OH-on-Se defect in unsupported monolayer InSe
functional: r2SCAN+rVV10
favored charge state with the Fermi energy at the gap centre: 1 e

a vacancy of B in free-standing monolayer h-BN
functional: dielectric-dependent range-separated hybrid r2SCAN
favored charge state with the Fermi energy at the gap centre: -1 e
most positive thermodynamically stable charge: 0.00 e
most negative stable charge state: -2 e

Y on Te's site in free-standing monolayer 2H-MoTe2
functional: dielectric-dependent range-separated hybrid r2SCAN
favored charge state with the Fermi energy at the gap centre: 0.00 e
most positive thermodynamically stable charge: 1 e
most negative stable charge state: -1 e

S-site Br in free-standing GaS single layer
functional: rev-vdW-DF2
favored charge state with the Fermi energy at the gap centre: 1 e

Se-substitutional Au in freestanding ML 2H-WSe₂
functional: rev-vdW-DF2
favored charge state with the Fermi energy at the gap centre: 0.00 e

As_Sn in free-standing monolayer 1T-SnS₂
functional: HSE06
favored charge state with the Fermi energy at the gap centre: 0.00 e
most positive thermodynamically stable charge: 1 e
most negative stable charge state: -1 e

Cr_Mo–V_Se complex in free-standing monolayer 2H-MoSe₂
functional: r2SCAN+rVV10
favored charge state with the Fermi energy at the gap centre: 0.00 e

Rh on W's site in free-standing monolayer 2H-WS2
functional: r2SCAN+rVV10
favored charge state with the Fermi energy at the gap centre: 0.00 e

Cu_Zr in free-standing monolayer 1T-ZrS₂
functional: rev-vdW-DF2
remark: a further charge may be stable
favored charge state with the Fermi energy at the gap centre: -1 e

O on Se's site in free-standing monolayer 1T-HfSe2
functional: r2SCAN+rVV10
favored charge state with the Fermi energy at the gap centre: 0.00 e

lateral Te divacancy within one Te sublayer of unsupported monolayer 2H-WTe₂
functional: rev-vdW-DF2
favored charge state with the Fermi energy at the gap centre: 0.00 e

adatom of Ni on free-standing pentagonal monolayer PdSe₂
functional: rev-vdW-DF2
favored charge state with the Fermi energy at the gap centre: 0.00 e

Ni_Se in free-standing monolayer 1T-PtSe₂
functional: HSE06
favored charge state with the Fermi energy at the gap centre: 0.00 e
most positive thermodynamically stable charge: 1 e
most negative stable charge state: -1 e

Pt on Mo's site in free-standing monolayer 2H-MoS2
functional: rev-vdW-DF2
favored charge state with the Fermi energy at the gap centre: 0.00 e

Si-site Sn in free-standing MoSi₂N₄ single layer
functional: rev-vdW-DF2
favored charge state with the Fermi energy at the gap centre: -1 e

Rh on Pt's site in free-standing monolayer 1T-PtS2
functional: dielectric-dependent range-separated hybrid r2SCAN
favored charge state with the Fermi energy at the gap centre: -1 e
most positive thermodynamically stable charge: 1 e
most negative stable charge state: -1 e

Ru_Hf in free-standing monolayer 1T-HfS₂
functional: dielectric-dependent range-separated hybrid r2SCAN
favored charge state with the Fermi energy at the gap centre: -1 e
most positive thermodynamically stable charge: 1 e
most negative stable charge state: -2 e

adjacent Se vacancies in the same plane of free-standing monolayer 1T-ZrSe₂
functional: HSE06
remark: a further charge may be stable
favored charge state with the Fermi energy at the gap centre: 2 e
most positive thermodynamically stable charge: 2 e
most negative stable charge state: 0.00 e

N on Se's site in free-standing monolayer 1T-SnSe2
functional: HSE06
favored charge state with the Fermi energy at the gap centre: 1 e
most positive thermodynamically stable charge: 1 e
most negative stable charge state: -1 e

O-for-Se substitution in suspended single-layer SnSe with puckered (phosphorene-like) structure
functional: r2SCAN+rVV10
favored charge state with the Fermi energy at the gap centre: 0.00 e

interstitial N inside the layer in free-standing monolayer WSi2N4
functional: HSE06
remark: a charge is only barely stable
favored charge state with the Fermi energy at the gap centre: -1 e
most positive thermodynamically stable charge: 1 e
most negative stable charge state: -1 e

Ga-site Mg in free-standing GaSe single layer
functional: r2SCAN+rVV10
favored charge state with the Fermi energy at the gap centre: -1 e

substitutional Te on the P site in freestanding single-layer black phosphorus
functional: dielectric-dependent range-separated hybrid r2SCAN
favored charge state with the Fermi energy at the gap centre: 0.00 e
most positive thermodynamically stable charge: 1 e
most negative stable charge state: -1 e

Te adatom on free-standing monolayer GaTe
functional: r2SCAN+rVV10
favored charge state with the Fermi energy at the gap centre: 0.00 e